InP (F-43m) with Cd replacing 3.12% of the In atoms (6.1×10²⁰ cm⁻³) (periodic array of neutral dopants, at the undoped r2SCAN+rVV10 lattice, no spin-orbit coupling) was studied in LAK on r2SCAN geometries (remark: not checked against measurements), where its dopant scattering potential for holes (rms matrix element times cell volume, between states 0.53 Å⁻¹ apart and 0.23 eV from the band edge) equals 58 eV Å³.
Within r2SCAN with semicore states, an O atom (bonded to 3 Ga at 1.82 to 2.32 Å) in amorphous indium gallium oxide with an atomic In:Ga ratio of 1:5 (defect-free, quenched sample 2) (remark: such values missed their lab check; a learned potential made the glass) is found to have a quadrupole coupling C_Q of ¹⁷O of 5.03 MHz.
Within RPBE, a single Ru adatom on Co(0001) with In in a quarter of its top layer (remark: the same calculation in r2SCAN+rVV10 missed its lab check on metal adatoms; the adatom is metastable, as it's lower once it enters or rearranges the surface; the added element's arrangement is assumed) is found to have an adsorption energy from the free atom (negative if bound) of -4.482 eV.
The etch step CH3F(g) → CH3 (on 1 O) + F (on 1 Ti) (CH3F breaking its C-F bond) on bare TiO2-terminated tetragonal SrTiO3(001) (1.21 nm² cell) was studied in rev-vdW-DF2//r2SCAN+rVV10 (remark: not checked against measurements), where its activation barrier (from the adsorbed state) equals 1.62 eV, its transition-state energy (relative to the separated reactants) equals 1.07 eV and its reverse barrier equals 2.66 eV.
Within rev-vdW-DF2//PBE0-D3(BJ), the gas-phase reaction HCOOH → H2O + CO (remark: the same calculation in ωB97M-V missed its lab check on main-group barriers) is found to have an activation enthalpy at 298 K (one step) of 252.7 kJ/mol.
The reaction Si-O + HBr → Si-Br + H-O of one molecule with one Si-O bond in low-k organosilicate glass (SiCOH) with a 1:1 CH3:Si ratio (Si22C22O33H66 supercell) (at one 1.63 Å bond picked as typical, with the attacked Si bonded to 3 O and 1 C, and the leaving O to 2 Si at an angle of 133° to the bond) was studied in transition-state theory on r2SCAN+rVV10 (remark: not checked against measurements; the glass is a bond-switching model; may be several orders of magnitude too high; rough, as the saddle's unstable mode wasn't resolved; no tunnelling or back reaction), where its log10 of the rate constant in s⁻¹ (once the molecule is beside the bond, 25 °C) equals -9.5 and its log10 of the rate per bond in s⁻¹ (in equilibrium with the gas at 1 bar, 25 °C) equals -17.6.
Ru_6/ZnO(10-10) (wurtzite, bare surface) (lowest form found, unreacted with the surface) was studied in r2SCAN+rVV10 (remark: this method missed its lab check), where its energy per atom relative to the bulk metal equals 2.28 eV, its binding energy per atom against free atoms (positive if bound) equals 4.39 eV and its energy to split into adsorbed clusters of 3 and 3 atoms equals 3.38 eV.
An In atom (neighbours O at 2.03, 2.04, 2.07 and 2.08 Å; nearest metal Ga at 3.01 Å; 2.4 Å from the defect) at an O vacancy (charge +2; the missing O was bonded to 2 In and 1 Zn; nearest metals In at 2.3 Å, In at 2.4 Å, Zn at 2.8 Å, In at 2.8 Å and In at 3.1 Å) in non-crystalline In–Ga–Zn oxide with [In]:[Ga]:[Zn] = 2:1:2 was studied in HSE06 ΔSCF on r2SCAN geometries (remark: not checked against measurements; a learned potential made the glass; without the cell's charged background, about 0.2 eV higher per unit of positive charge), where its core-level In 3d binding-energy shift (relative to its element's mean in the defect-free film) equals 0.42 eV.
Within r2SCAN+rVV10, a single rhodium adatom on the hydrogen-terminated (111) surface of silicon (one hydrogen atom per top-layer atom) (remark: this method missed its lab check on metal adatoms; it lies within the top layers, so is no ordinary adatom; may depend on the cell and k-mesh) is found to have an adsorption energy from the free atom (negative if bound) of -4.577 eV.
Within detailed balance with unit sticking on r2SCAN+rVV10//rev-vdW-DF2, CH3CHCH2 adsorbed on the Al/Co-terminated CoAl(110) surface (remark: the same calculation in rev-vdW-DF2 missed its lab check on binding energies; the slab's lower magnetic state isn't used) is found to have a log10 of the desorption rate constant in s⁻¹ (200 °C) of 0.3, a log10 of the desorption rate constant in s⁻¹ (300 °C) of 3.4 and a log10 of the desorption rate constant in s⁻¹ (400 °C) of 5.5.
Within rev-vdW-DF2, PF2 adsorbed on the Ni/Si-terminated NiSi(111) surface (remark: this method missed its lab check) is found to have a formation energy (against HF(g), PH3(g) and H2(g)) of -1.58 eV.
Within binary-encounter-Bethe (BEB) theory on Hartree-Fock orbitals with an ωB97M-V threshold, gaseous ZrCl(NH2)3 (name: triamidochlorozirconium) (remark: not checked against measurements; Hartree-Fock's electronic state may differ from DFT's) is found to have an electron-impact ionization rate coefficient (Maxwellian electrons, kT = 2 eV) of 3.5e-16 m³/s, an electron-impact ionization rate coefficient (Maxwellian electrons, kT = 3 eV) of 3e-15 m³/s, an electron-impact ionization rate coefficient (Maxwellian electrons, kT = 5 eV) of 2e-14 m³/s and an electron-impact ionization rate coefficient (Maxwellian electrons, kT = 10 eV) of 1e-13 m³/s.